{"formula": "Y2Sc3", "sg": "I4/mmm", "xc": "HSEsol", "density of states within about 0.4 eV of the Fermi energy [states/eV per atom]": 1.393}
{"formula": "NaTl2AlF6", "sg": "Fm-3m", "case": "Hg substituting for Tl, 1 in 8", "xc": "PET-OMat-S+D3(BJ) (machine-learned potential)", "energy of substitution [eV]": 2.37}
{"formula": "Ni3CoFe2", "sg": "Cmmm", "xc": "MEAM (force field)", "Voigt–Reuss–Hill shear modulus [GPa]": 85.39, "E_Hill [GPa]": 222.9, "Poisson's ratio (Hill)": 0.305, "longitudinal sound velocity vl (polycrystalline) [km/s]": 6.005, "isotropic aggregate VS [km/s]": 3.179, "Debye temperature from elastic constants [K]": 470.7}
{"formula": "InCuAu", "sg": "I4mm", "xc": "PBEsol", "density of states within about 0.4 eV of the Fermi energy [states/eV per atom]": 0.291, "Voigt–Reuss–Hill shear modulus [GPa]": 19.64, "E_Hill [GPa]": 55.78, "C11 [GPa]": 117.8, "C12 [GPa]": 107.7, "C13 [GPa]": 112.0}
{"formula": "Ag2PtMg6", "sg": "P-3m1", "case": "(10-10) slab, 16.2-Å-thick slab", "xc": "HISS", "remark": "doubtful: the cells may differ in a second way, such as a distortion that only some of them made, so their differences needn't come from the stated change", "WF [eV]": 3.62}
{"formula": "ZnSr2Ba2", "sg": "I4/mmm", "xc": "r2SCAN", "unit cell dimension a [Å]": 4.195, "c-axis lattice parameter [Å]": 27.77, "ρ [g/cm^3]": 3.502, "mean distance to the closest neighbouring atom [Å]": 3.791, "shortest interatomic distance [Å]": 3.522}
{"formula": "Ni2Pt2W", "sg": "C2/m", "xc": "r2SCAN+rVV10", "remark": "doubtful: it includes the strain energy of another functional's geometry", "heat of formation [eV atom⁻¹]": -0.21}
{"formula": "Rh5Sc2P2", "sg": "P4/mmm", "xc": "r2SCAN", "unit cell dimension a [Å]": 3.993, "c-axis lattice parameter [Å]": 8.394}